At the ωB97M-V/SMD//B3LYP-D4 with no outer waters level, aqueous [Si(C4H4O5)(OH)2(H2O)] (trigonal bipyramidal, singlet, ligand bound by 1 alcohol O and 1 carboxyl O, protonated at carboxyl O; ligand, in any protonation state: L-malate) shows a Wiberg bond order from Si to the ligand's alcohol O of 0.68, a Wiberg bond order from Si to the ligand's carboxyl O of 0.51, a Wiberg bond order from Si to hydroxide of 0.75 and a Wiberg bond order from Si to water of 0.33.

According to rev-vdW-DF2, the elementary step CH3NC(CH3)NCH2* → CH3CNCH3* + CH2N* on θ-CuAl2(001) with Al termination (remark: this method missed its lab check) has an activation barrier from the adsorbed reactant of 0.97 eV and an energy of the transition state relative to the gas-phase reactant of -2.50 eV.

At the transition-state theory on rev-vdW-DF2//r2SCAN+rVV10 level, Mo(CO)6 adsorbed on a full inhibitor layer of CF3COOH (bound by CF3COOH + OH* → C2O2F3* + H2O; 3.6 per nm²), less one molecule per cell, on a-Al2O3 with an OH site density of 7.2 sites/nm² (1.11 nm² cell, gas at 10 Pa) (remark: not checked against measurements; one patch of a glass that a learned potential made; the slab has a lower form; with estimated vibrations) shows a log10 of the equilibrium fractional coverage by the intact molecule, ignoring reactions (250 °C) of -5.5.

According to LDA, wurtzite AlN alloyed with Ca and Si at 12.5% and 12.5% of the cation sites, respectively (stress-free, one quasi-random Al36Ca6Si6N48 cell) has a longitudinal sound speed along c at open circuit of 10.06 km/s.

At the RPBE//rev-vdW-DF2 level, the reaction (MeCp)* → cyclo[C(CH2)CHCHCHCH]* + H* on Ir(211) (remark: not checked against measurements) shows a reaction energy (each species adsorbed separately) of -0.28 eV.

According to r2SCAN + a Boltzmann size-effect model, blue gold (AuIn2) ((111) top surface, current in that plane and perpendicular to [10-1], single crystal with fully diffuse surfaces) (remark: not checked against measurements; its bulk resistivity comes from a calculation that missed its lab check) has a square-wire resistivity at 295 K (5 nm wide) of 29.5 μΩ cm, a square-wire resistivity at 295 K (10 nm wide) of 18.6 μΩ cm and a square-wire resistivity at 295 K (20 nm wide) of 13.0 μΩ cm.

According to RPBE//rev-vdW-DF2, dissociation of adsorbed CH3CHCH2 into CH3CHCH* and H* on Al-terminated Al3Ti(110) has an energy of the transition state relative to the gas-phase reactant of 1.18 eV.

At the LDA level, Pca2₁ Hf0.5Zr0.5O2 with 6.25% Mn on cation sites, compensated by vacancies on 3.12% of O sites (stress-free, one quasi-random Hf15Zr15Mn2O62 cell) shows a mean static permittivity (at fixed strain) of 22.9, a static permittivity along the long axis a (at fixed strain) of 19.9, a static permittivity along b (at fixed strain) of 23.8 and a static permittivity along the polar axis c (at fixed strain) of 24.9.

According to HISS, the V_In–Li_Zn center in IGZO [P2/m] (with its cations ordered, on the In site with 6 O neighbours at a mean 2.19 Å, net spin 2 μB at charge 0 and 1 μB at charge -1) (remark: the same atoms are lower as another defect; such values missed their lab check) has a vertical emission energy if radiative (electron capture at charge 0) of 1.05 eV, a vertical photoionization energy (electron release from charge -1) of 3.69 eV, a vertical emission energy if radiative (hole capture at charge -1) of 0.35 eV and a vertical photoionization energy (hole release from charge 0) of 2.99 eV.

According to r2SCAN+rVV10, one Ne atom in phosphosilicate glass with one P to eight Si (modelled as Si32P4O74) (at one cell's bottleneck, in a ring of 5 Si, 1 P and 6 O atoms, centred 2.13 Å from the nearest atom of the undisturbed glass, closest contact Ne to O 2.40 Å, at the transition state) (remark: the glass is a bond-switching model) has a harmonic wavenumber of the guest with the glass held still (highest mode) of 290 cm-1 and a harmonic wavenumber of the guest with the glass held still (2nd highest mode) of 220 cm-1.

According to HSE06 + Boltzmann transport with a constant mean free path, Pd5As [C2/m] (r2SCAN structure, axes a < b < c) (remark: not checked against measurements) has a transverse orbital magnetoresistance Δρ/ρ (averaged over three axes, with field times mean free path at 100 T nm) of 1.9 %, a transverse orbital magnetoresistance Δρ/ρ (averaged over three axes, with field times mean free path at 1000 T nm) of 48 %, a longitudinal orbital magnetoresistance Δρ/ρ (averaged over three axes, with field times mean free path at 100 T nm) of 1.1 % and a longitudinal orbital magnetoresistance Δρ/ρ (averaged over three axes, with field times mean free path at 1000 T nm) of 28 %.

According to ωB97M-V/C-PCM//B3LYP-D4, the aqueous oxidation of the Ge-H bond of Ge(SiH3)2F-H (a cluster model of SiGe) by H2O2 (3 further explicit waters, etchant at 1 mol/L, multistep oxidation) (remark: this method missed its lab check; probably too high, as this functional overestimates saddles with a long O-O bond) has a Gibbs energy of the second transition state relative to the separated reactants (Ge-O forms, H-O forms, Ge-H breaks and O-O breaks, 25 °C) of 142.8 kJ/mol.